{"compound": "VSi2", "space_group": "Fm-3m", "method": "SevenNet-l3i5 (machine-learned potential)", "energy relative to the P6422 structure [meV/atom]": 506.4}